Simulation summary

compound & space group & functional & result \\
\hline
BiMgBaH & P3m1 & r2SCAN+rVV10 shifted to the HSE06 gap & ordinary refractive index at 589 nm 3.77; c-axis refractive index at 589 nm 3.32 \\
MgFeC2O6 & P-1 & HSE06 & calculated band gap 4.01 eV \\
Na4CoPd3O8 & C2/m & r2SCAN+U & hole effective density of states (Nv) at 300 K 9.3e+19 cm⁻³; valence-band separation Ev1 − Ev2 within the VBM spin channel 0.13 eV; separation of the valence-band edges of the two spin channels 0.06 eV \\
SnPd7P2Te2 & I4/mmm & r2SCAN & optical reflectivity R at 450 nm 64 %; optical reflectivity R at 550 nm 67 %; optical reflectivity R at 633 nm 69 %; optical reflectivity R at 650 nm 69 % \\